| Compound | Symmetry | Case | Functional | Remark | Result |
|---|---|---|---|---|---|
| Rb$_{2}$SiS$_{3}$ | No. 12 | B dopant on a Si site (BSi), 1 of 6 replaced | r2SCAN+D3(BJ)-ATM | - | net spin magnetization integrated over the cell 1 μ_B; largest local magnetic moment (spin contribution) 0.254 μ_B |
| Y$_{5}$Pt$_{2}$Ag | No. 140 | neutral antisite Y on the Ag sublattice (YAg), 32-atom host supercell, chemical potentials taken from the elemental phases | HSE06 hybrid DFT | doubtful: it includes the strain energy of another functional's geometry | defect formation enthalpy ΔH$_{f}$ 1.75 eV |
| Ca$_{2}$MnI$_{6}$ | No. 148 | 2D sheet, 2-layer slab | HISS | - | CBM depth below vacuum 2.61 eV |
| Co$_{3}$PtPd$_{2}$ | No. 12 | (100) slab, film 21.9 angstroms in thickness | HSE06 hybrid DFT | - | D(E) averaged from about 0.2 eV below to about 0.2 eV above E$_{F}$ 0.314 states/eV per atom; spin polarization around the Fermi energy -23.06 %; largest local magnetic moment (spin contribution) 2.396 μ_B |
| Lu2Si2O7 | C2/m | Cd substituting for Lu, 1 in 6 | vdW-DF-cx | - | net spin magnetization integrated over the cell 0.999 μ_B; largest local magnetic moment (spin contribution) 0.143 μ_B |
| CsFeGaF6 | P312 | (11-20) surface, 10.8 Å film | HSE06 hybrid DFT | - | CBM depth below vacuum 2.29 eV |
| Y$_{2}$NiZn | - | thin film exposing the (110) face, thickness ≈ 10 Å | BEEF-vdW | - | D(E) averaged from about 0.2 eV below to about 0.2 eV above E$_{F}$ 0.781 states/eV per atom |
| Hf$_{2}$Ge | No. 140 | Be dopant on a Ge site (BeGe), 1 of 8 replaced | r2SCAN meta-GGA | - | length of lattice vector a 6.598 angstrom; unit cell dimension c 5.245 angstrom; ⟨d⟩ from the doped site to its 10 NNs 2.732 angstrom; change in cell volume per atom -0.837 % |
| AuNiBi$_{2}$ | No. 164 | (10-10) slab, film 11.3 angstroms in thickness | r2SCAN meta-GGA | - | work function φ 4.19 eV |
| Mg3RhAl3Si2 | P-62m | (10-10) surface, 5.8 Å film | HSE06 hybrid DFT | doubtful | work function φ 4.39 eV |
| D019 Mn$_{3}$Ga | No. 194 | Fe dopant on a Ga site (FeGa), 1 of 6 replaced | PBEsol+DMFT | not the ground state | largest local d moment surviving at long times in the paramagnet 3.411 μ_B; maximum equal-time d-shell moment 3.602 μ_B |
| Mg$_{2}$Ag$_{2}$BiSb | No. 74 | - | r2SCAN+D3(BJ) | - | E$_{form}$ -0.18 eV atom⁻¹ |
| BaAgZn$_{2}$ | No. 160 | - | r2SCAN+SOC | - | D(E) averaged from about 0.2 eV below to about 0.2 eV above E$_{F}$ 0.545 states/eV per atom; average Fermi velocity 5.778 10⁵ m/s |
| InAu$_{2}$Bi | No. 59 | Pb dopant on an In site (PbIn), 1 of 8 replaced | SOGGA | - | D(E) averaged from about 0.4 eV below to about 0.4 eV above E$_{F}$ 0.385 states/eV per atom |
| ordered PtS$_{0.25}$SeTe$_{0.75}$ | No. 1 | Bi dopant on a Se site (BiSe) (site 4 of 4), 1 of 8 replaced | optPBE-vdW | doubtful: it includes the strain energy of another functional's geometry | ΔE$_{sub}$ 0.21 eV |
| Cu$_{5}$Ge | No. 12 | neutral antisite Ge on the Cu sublattice (GeCu) (site 2 of 3), Cu-rich case, periodic cell with 36 atoms | DFT (PBEsol) | - | defect formation enthalpy ΔH$_{f}$ 0.65 eV |
| HfTa$_{2}$MoC$_{3}$ | No. 160 | - | DFT (PBEsol) | - | D(E) averaged from about 0.4 eV below to about 0.4 eV above E$_{F}$ 0.315 states/eV per atom |
| Hf$_{6}$Zr$_{2}$CN$_{7}$ | No. 47 | P dopant on a N site (PN) (site 5 of 5), 1 of 14 replaced | r2SCAN meta-GGA | doubtful | ΔE$_{sub}$ 3.30 eV |
| Hf$_{3}$Ni$_{4}$Si$_{2}$ | No. 157 | neutral missing Hf atom (VHf), 27-atom host supercell, chemical potentials taken from the elemental phases | GAM | - | defect formation enthalpy ΔH$_{f}$ 5.13 eV |
| ScBiSe$_{3}$ | No. 11 | (010) slab, film 5.9 angstroms in thickness | HSE06 hybrid DFT | - | computed smallest direct gap 1.542 eV |
| SrHN | No. 63 | (001) slab, film 16.3 angstroms in thickness | optB88-vdW | doubtful: it includes the strain energy of another functional's geometry | surface energy 0.47 J m-2 |
| FePd5 | - | (010) film, about 11 Å thick, with Cu for the outermost Pd | HSE03 | - | computed energy band gap 0.00 eV |
| ZrVO$_{4}$ | No. 12 | F dopant on an O site (F$_{\mathrm{O}}$) (site 2 of 4), 6.25% F-doped | r2SCAN+D3(BJ) | - | net spin magnetization integrated over the cell 5 μ_B; largest local magnetic moment (spin contribution) 1.580 μ_B |
| GeO$_{2}$ | No. 33 | neutral interstitial H (H$_{\mathrm{i}}$), O-rich case, periodic cell with 24 atoms | HSE06 hybrid DFT | doubtful: it includes the strain energy of another functional's geometry | defect formation enthalpy ΔH$_{f}$ 2.22 eV |
| PbPdO$_{2}$ | No. 74 | neutral antisite Pb on the Pd sublattice (PbPd), supercell of 32 atoms | r2SCAN+rVV10 | doubtful: the average over energy may be far from the value at the Fermi level itself, and can even change the other way | D(E) averaged from about 0.4 eV below to about 0.4 eV above E$_{F}$ 0.066 states/eV per atom |
| L12 TiIr$_{3}$ | No. 221 | vanadium dopant on an Ir site, 1 of 24 replaced | HSE06 hybrid DFT | - | ΔE$_{sub}$ 0.39 eV |
| PdNi$_{2}$Zn$_{3}$ | - | thin film exposing the (110) face, thickness ≈ 8 Å, Cu substituted for the outermost Ni | DFT (PBEsol) | - | work function φ 4.72 eV |
| Sr$_{4}$IrO$_{6}$ | No. 167 | - | HSE06 hybrid DFT | - | computed largest energy gap near the Fermi level 2.335 eV; computed gap between the highest occupied and lowest unoccupied levels 1.102 eV; largest local magnetic moment (spin contribution) 0.698 μ_B |
| Mg$_{2}$RhAl$_{3}$ | No. 166 | - | r2SCAN meta-GGA | - | D(E) averaged from about 0.4 eV below to about 0.4 eV above E$_{F}$ 0.339 states/eV per atom |
| VNiGa | No. 194 | - | DFT (PBEsol) | - | computed energy band gap 0.00 eV |
| MgAuSb | I-4m2 | neutral Au vacancy, under -2% of biaxial strain in the (001) plane, 24-atom cell, from the pure elements | PET-OMat-S (machine-learned potential) | - | defect formation enthalpy ΔH$_{f}$ 0.78 eV |
| Hf$_{4}$O | No. 43 | (110) slab, film 14.9 angstroms in thickness | SOGGA | - | D(E) averaged from about 0.2 eV below to about 0.2 eV above E$_{F}$ 0.781 states/eV per atom |